[r2SCAN molecular dynamics] clean Ru(0001) surface after addition of 11.9 O/nm², recoil ejection of O from the surface, outward normal impulse on an outermost oxygen atom bound to the surface via 3 ruthenium neighbors, 0.76 nm² simulation cell at 0 K (remark: not checked against measurements): outward kinetic energy left to the O once it has escaped (estimated after a recoil of 5.392 eV) = 0.15 eV, outward kinetic energy left to the O once it has escaped (estimated after a recoil of 7.381 eV) = 2.21 eV
[HSE06] a Si vacancy with added 3 H near the interface of pseudomorphic Si0.5Ge0.5 on Si(001), 3.4 Å into the Si from interface 1 (remark: one site in one model; one charge is only metastable; this method missed its lab check): transition level above valence band of Si0.5Ge0.5 (+1/0) = -0.29 eV
[optB88-vdW//rev-vdW-DF2] the reaction Cu(P(CH3)3)(acac)* → Cu(CH3C(O)CHC(CH2)O)(P(CH3)3)* + H* on Al-terminated θ-CuAl2(001) precovered with 21.9 Cu per nm², 1.83 nm² cell, acac: acetylacetonate (remark: the same calculation in rev-vdW-DF2 missed its lab check on clean surfaces' barriers; the surface itself rearranges; a bond is so stretched that an adsorbate may be little more than its pieces; the layer rearranges into a lower form than its reference; an adsorbed state may be short-lived; it may split as it lands; counts from the reactant's rearranged layer; the top may be too high, as its layer is in a higher form than the reactant's; the layer is metastable): activation barrier from the adsorbed reactant = 1.09 eV
[PBE0-D3(BJ)/SMD//B3LYP-D4] aqueous-phase HCl attack that cleaves the In–O bond of the In-silicate model cluster In(OH)2(H2O)-OSi(OH)3, microsolvated by 3 additional H2O, c(preassociated etchant) = 1 mol/L, entering ligand first adds to the metal center (remark: this method missed its lab check; the change with temperature is unreliable; the metal has fewer neighbors than in many solids, so may react far more easily than its film; the metal may hold too few waters; ωB97M-V's barriers on metals are below measured ones; forms with a further bridge, which can be much lower, were left out): log10 of the Eyring rate per bond in s⁻¹ (80 °C, 1 mol/L of preassociated etchant) = 9.3
[r2SCAN+rVV10] β-Si3N4(0001) with 6.0 F and 6.0 NH per nm², band of the N-H stretch of weakly hydrogen-bonded NH bonded to two Si (9 modes per cell), simulation cell of 1.5 nm² (remark: such values missed their lab check in r2SCAN+rVV10): harmonic wavenumber of the band's lowest mode = 3531 cm-1, harmonic wavenumber of the band's highest mode = 3535 cm-1
[r2SCAN on HSE06 geometries] 4H-SiC (P63mc), C on Si's site next to Mg on Si's site, 4H polytype, charge +1, spin 3/2, on the hexagonal site of Si and the quasi-cubic site of Si, about Cs symmetry, nucleus: C with 3 Si at 1.85 to 1.87 Å, with the most spin (remark: in a test radical the isotropic part was over 25% off the all-electron value): isotropic ¹³C hyperfine coupling a = 54.1 MHz, axial ¹³C hyperfine coupling b (A∥ = a + 2b) = 20.2 MHz
[r2SCAN+rVV10] one Br atom on free-standing monolayer 1H-WSe2 with two Se vacancies, one in each face and as close as they can be, at the transition state for passing through (remark: bonds of the sheet break open; new bonds form within the sheet; an electronic state is unsure): theoretical gap between the filled and empty levels at Γ (in a periodic sheet of 79 atoms) = 0.34 eV
[rev-vdW-DF2//r2SCAN+rVV10] Pt(111) clean surface, reaction Ta(NMe2)5 → Ta(NMe2)4* + NMe2* (dissociative adsorption), surface supercell of 1.07 nm² (remark: not checked against measurements; its electronic state is in doubt): reaction energy (from the separated reactants to the product) = -1.65 eV